{"compound": "InGaZnO4 with an amorphous structure", "system": "Zn atom (bonded to 4 O; 2.76 Å from the defect) at interstitial H (charge +1; as a hydroxyl; nearest metals Zn at 2.3 Å, In at 2.5 Å, Zn at 2.6 Å, Ga at 2.6 Å and Zn at 2.8 Å)", "method": "HSE06 on r2SCAN geometries", "remark": "such values missed their lab check; a learned potential made the glass; the sign means little, as η is near 1", "nuclear quadrupole coupling constant C_Q of ⁶⁷Zn [MHz]": -19.4}
{"compound": "(2×2)-O/Ru(0001) (0.25 ML, hcp hollow)", "system": "O atom (bonded to O, and to Ru of the surface) of intact adsorbed O2, coverage 0.99 per nm²", "method": "PBEsol ΔSCF on r2SCAN+rVV10 geometries", "remark": "at best metastable, as a reacted form is lower", "BE(O 1s) relative to the Fermi edge with single-line experimental calibration [eV]": 530.62}
{"compound": "Rh(C2H4)(PF3)2* dissociation into Rh(PF3)2* and C2H4* on Rh(111)", "method": "r2SCAN+rVV10//rev-vdW-DF2", "remark": "this method puts whole depositions too far uphill; the slab's lower magnetic state isn't used", "reaction energy with each species adsorbed separately [eV]": 0.18}
{"compound": "a-Si3N4 slab terminated by NH2 (4.3 nm⁻²) and NH (4.3 nm⁻²)", "system": "tricarbonyl(trimethylenemethane)ruthenium adsorbed on a full inhibitor layer of HCOOH (bound by HCOOH + NH2* → CHO2* + NH3; 4.3 per nm²), less one molecule per cell,, 1.16 nm² cell", "method": "transition-state theory on optB88-vdW//r2SCAN+rVV10", "remark": "not checked against measurements; one patch of a glass that a learned potential made; the slab has a lower form; with estimated vibrations", "Arrhenius E_des for intact molecular desorption at 250 °C [eV]": 0.68, "decadic logarithm of the molecular desorption rate constant in s⁻¹ at 150 °C": 9.5, "decadic logarithm of the molecular desorption rate constant in s⁻¹ at 250 °C": 11.1, "decadic logarithm of the molecular desorption rate constant in s⁻¹ at 350 °C": 12.1}
{"compound": "silicon", "system": "copper at a substitutional site, charge +1, spin 1, about C3v symmetry, nucleus: Si with 4 Si at 2.35 to 2.36 Å, 5.94 Å from the atom with the most spin, mean of 6 alike", "method": "r2SCAN on HSE06 geometries", "remark": "the ground state is unsure; the isotropic part lacks core polarization", "A_iso(²⁹Si) [MHz]": -7.90, "²⁹Si dipolar hyperfine coupling T (A∥ = a_iso + 2T) [MHz]": -2.22}
{"compound": "the gas-phase dissociative ionization e⁻ + SiCl3(OSiH3) → SiCl3⁺ + SiH3O + 2 e⁻", "method": "PBE0-D3(BJ)//ωB97X-D3(BJ)", "remark": "not checked against measurements", "thermodynamic threshold energy at 0 K [eV]": 13.45}
{"compound": "bare (10-10) face of GaN", "system": "surface Ga atom (bonded to 3 N, and to O of the adsorbate; 0.1 Å above the adsorbate-free surface's top heavy atom) beside reacted MeOH (split into CH3O (on Ga) and H (on N)), coverage 1.01 per nm²", "method": "PBEsol ΔSCF on r2SCAN+rVV10 geometries", "remark": "its lab check passed, but had no case like this; other products may be lower", "binding energy offset of the gallium 2p3/2 photoemission peak from the substrate's own peak [eV]": 0.11}
{"compound": "the second intermediate in the aqueous cleavage of the Si-N bond of Si(NH2)3-N(SiH3)2 (a cluster model of silicon nitride) by acid hydrolysis with H3O⁺", "system": "3 further explicit waters, etchant at 1 mol/L, associative path; at this point: adduct", "method": "ωB97M-V/SMD//B3LYP-D4", "Wiberg bond index of the Si–N bond to the leaving group": 0.67, "central Si atomic charge (IAO) [e]": 1.73, "IAO partial charge of the leaving nitrogen atom [e]": -1.34, "Si-O WBO (newly formed bond)": 0.77}
{"compound": "wurtzite AlN", "space_group": "P63mc", "system": "Be on Al's site next to a vacancy of Al, net spin 0 μB at charge -2 and 1 μB at charge -3", "method": "DD-r2SCAN", "remark": "the spin is unsure; may be a broken-symmetry spin state; the pair isn't bound at some charges; such values missed their lab check", "photon energy of vertical emission on electron capture at charge -2, if radiative [eV]": 2.38, "vertical absorption energy for exciting an electron from the defect at charge -3 to the conduction band [eV]": 4.08, "E_em for hole capture at q = -3 (vertical, if radiative) [eV]": 2.57, "Franck-Condon photoionization energy for hole release from charge -2 [eV]": 4.27}
{"compound": "isolated neutral Mo–Pt atom pair", "system": "lowest electronic state found, relative to the separate atoms", "method": "scalar-relativistic Hartree-Fock", "remark": "not checked against measurements", "E_int at R = 0.35 Å [eV]": 10939.1, "E_int at R = 0.4 Å [eV]": 7513.3, "E_int at R = 0.45 Å [eV]": 5232.2, "E_int at R = 0.5 Å [eV]": 3708.6, "E_int at R = 0.6 Å [eV]": 2010.4, "E_int at R = 0.7 Å [eV]": 1164.6}
{"compound": "an intermediate of the gas-phase ligand exchange WF6 + Al(N(CH3)2)3 → W(N(CH3)2)F5 + Al(N(CH3)2)2F", "system": "singlet, with both the old and the new bonds", "method": "ωB97X-D3(BJ)", "S_rel (298 K, 1 bar, separated reactants as zero) [J/(mol K)]": -188.1, "net charge of the first reactant fragment from Hirshfeld population analysis [e]": -0.07}
{"compound": "carbon", "space_group": "Fd-3m", "system": "silicon at a substitutional site, in its lowest form at each charge", "method": "HSE06", "hydrostatic strain-induced shift in formation energy for charge state q = 0 at ΔV/V = -1.5% [meV]": 394, "hydrostatic strain-induced shift in formation energy for charge state q = 0 at ΔV/V = +1.5% [meV]": -385, "E_form(ε_biax = -2%) − E_form(ε_biax = 0), (001) plane, q = 0 [meV]": 927, "E_form(ε_biax = +2%) − E_form(ε_biax = 0), (001) plane, q = 0 [meV]": -900, "strain-induced shift in formation energy for charge state q = 0, uniaxial stress along [110], ε = -1% [meV]": 227, "strain-induced shift in formation energy for charge state q = 0, uniaxial stress along [110], ε = +1% [meV]": -225}
{"compound": "amorphous InZnO_x (In/Zn = 1/3)", "system": "O atom (bonded to 2 In and 1 Zn; 2.68 Å from the defect) at interstitial H (charge +1; as a hydroxyl; nearest metals Zn at 2.4 Å, Zn at 2.5 Å, Zn at 2.6 Å, In at 2.7 Å and Zn at 2.8 Å)", "method": "r²SCAN", "remark": "such values missed their lab check; a learned potential made the glass; includes a lasting rearrangement of the glass", "C_Q (e²qQ/h) of ¹⁷O [MHz]": -3.87, "η_Q": 0.86}
{"compound": "pristine tungsten (110) substrate", "system": "C atom (bonded to 2 H, O and C) of intact adsorbed BuOH, coverage 0.88 per nm²", "method": "PBEsol ΔSCF on r2SCAN+rVV10 geometries", "remark": "not checked against measurements", "core-level C 1s binding-energy shift (relative to C bonded to 2 H, O and C in gaseous BuOH, after adding the adsorbate-free surface's work function) [eV]": -0.59}
{"compound": "CN adsorbed on Mo(110)", "system": "1.12 nm² cell", "method": "RPBE//rev-vdW-DF2", "adlayer energy of formation normalized per adsorbate, 6.2 adsorbates per nm², reference gases CH4, NH3 and H2 [eV]": 1.45, "adlayer energy of formation normalized per adsorbate, 7.1 adsorbates per nm², reference gases CH4, NH3 and H2 [eV]": 1.52}
{"compound": "Si0.5Ge0.5(100)-(2×1), with one H on each dimer atom, after replacing 6.5 H per nm² by I", "system": "reaction H(surface) + 1/2 I2(g) → I(surface) + 1/2 H2(g), 1.23 nm² cell", "method": "rev-vdW-DF2//r2SCAN+rVV10", "remark": "r2SCAN+rVV10 missed its lab check on metals; one random arrangement of the alloy", "mean differential reaction energy over the range from zero to this coverage [eV]": -0.87}
{"compound": "hydroxylated monoclinic HfO2(-111) (2.3 terminal OH and 2.3 bridging OH per nm²) with adsorbed MoF6", "system": "coverage 0.76 per nm², intact", "method": "rev-vdW-DF2//r2SCAN+rVV10", "remark": "not checked against measurements; partly dissociated, with a bond stretched by over 18%", "adsorption energy, negative when adsorption is favourable [eV]": -2.04}
{"compound": "an extra Bi atom in amorphous Si3N4", "system": "charge +2, Fermi level at mid-gap, mean over cells' lowest sites", "method": "PBEsol on r2SCAN geometries", "remark": "not checked against measurements; a learned potential made the glass; the guest binds to a flaw of the glass in some cells", "incorporation energy with respect to bulk Bi [eV]": 3.76, "incorporation energy relative to an isolated Bi atom [eV]": 0.86}
{"compound": "bare (100) face of TiN", "system": "C atom (in C3H7Cl2Si; bonded to 2 H, C and Si) of reacted Si(nPr)Cl3 (split into C3H7Cl2Si (on Ti) and Cl (on Ti)), coverage 0.86 per nm²", "method": "r2SCAN on r2SCAN+rVV10 geometries", "remark": "other products may be lower; the hole is probably overscreened in this small cell; a charge-transfer final state, so the main line may lie higher", "atoms-in-molecules (AIM) charge on C with the core vacancy present and its charge counted [e]": -1.36, "number of electrons gained by the adsorbate on core-hole formation from Bader analysis, which overestimates the charge transfer": 0.48}
{"compound": "rutile stannic oxide", "system": "Cu_i migration, path: the lowest for long-range travel along one line, charge +2", "method": "PBEsol", "remark": "the supercell may bias an open shell's anisotropy; not checked against measurements", "lowest principal component of the activation elastic dipole tensor, transition state minus the orientation average of the ground state (positive if the crystal expands) [eV]": 0.1, "middle eigenvalue of ΔP = P_saddle − ⟨P_ground state⟩, with ⟨ ⟩ the average over orientations (positive for lattice expansion) [eV]": 0.9, "maximum eigenvalue of the elastic dipole difference P_saddle − ⟨P_gs⟩, with ⟨ ⟩ the average over orientations (positive = expansive) [eV]": 0.9}
{"compound": "indium-doped wurtzite AlN (8.33% of cation sites)", "system": "(0001) film at +3% biaxial strain, one quasi-random Al44In4N48 cell, uniform polarization reversal through the layered hexagonal structure", "method": "PBEsol", "remark": "not checked against measurements", "energy barrier for polarization reversal [meV per formula unit]": 229.7, "ΔE between final and initial polarization states, E_final − E_initial, with dopants kept on their original sites [meV per formula unit]": 0.0, "P_s = ΔP/2 along the c axis [μC cm⁻²]": 117.5}
{"compound": "amorphous-phase Ta2O5", "system": "reaction Ta-O + H2O → Ta-OH + H-O of one molecule with one Ta-O bond, at one 1.92 Å bond picked for a low product, with the attacked Ta bonded to 6 O, and the leaving O to 2 Ta at an angle of 143° to the bond", "method": "PBE0-D3(BJ) on r2SCAN+rVV10 geometries", "remark": "not checked against measurements; a learned potential made the glass; other bonds change too; the search is unsure in glasses with a metal", "energy of the molecular precursor state relative to the gas-phase molecule plus the empty glass [eV]": -0.79}
{"compound": "sapphire (aluminum oxide)", "system": "magnesium atom occupying an aluminum lattice site, charge 0, spin 1/2, about C1 symmetry, nucleus: Al with 6 O at 1.85 to 1.95 Å, 1.94 Å from the atom with the most spin", "method": "r2SCAN on HSE06 geometries", "remark": "the isotropic part lacks core polarization", "²⁷Al Fermi contact coupling A_iso [MHz]": -13.8, "axial part b of the aluminum-27 hyperfine interaction (A∥ = A_iso + 2b) [MHz]": 0.66}
{"compound": "anatase TiO2 with 4 Ta for Ti and 1 Ti vacancy in 16 formula units", "system": "lowest arrangement found, stress-free, space group C2, the ideal anatase cell's axes a ≤ b", "method": "PBEsol", "remark": "the same calculation in PBEsol on the r2SCAN+rVV10 structure missed its lab check", "high-frequency dielectric constant along a": 6.30, "ε_∞ along b": 6.30, "high-frequency dielectric constant along c": 5.78}